V2CN [P3m1] | optB88-vdW (remark: doubtful: it includes the strain energy of another functional's geometry) | formation energy: -0.90 eV/atom
triclinic NiSe6IBr [P1] | MS1 (remark: doubtful: it includes the strain energy of another functional's geometry) | formation energy: -0.09 eV/atom
ScZn3 [P63/mmc] | r2SCAN | formation energy: -0.33 eV/atom
RhCo4 [R-3m] | r2SCAN | formation energy: 0.03 eV/atom
orthorhombic Hf2ZrIn9 [Fmmm] | r2SCAN | formation energy: -0.23 eV/atom
orthorhombic CdHg2Zn2Se5 [Imm2] | mBEEF (remark: doubtful: it includes the strain energy of another functional's geometry) | formation energy: -0.50 eV/atom
tetragonal BeZnSi2As4 [I-42m] | HSE06 (remark: doubtful: it includes the strain energy of another functional's geometry) | formation energy: -0.27 eV/atom
monoclinic Al4N3Sb [Pm] | PET-OMat-S (machine-learned potential) | formation energy: -0.73 eV/atom
trigonal Sc2MnRu2Sn [P-3m1] | r2SCAN | formation energy: -0.49 eV/atom
orthorhombic Mo2InSn3 [Fmm2] | r2SCAN | formation energy: 0.11 eV/atom
orthorhombic In3SbSeS [Cmcm] | HSE06 | formation energy: -0.35 eV/atom
Ti3Te2 [I4/mmm] | RPA@r2SCAN | formation energy: -0.61 eV/atom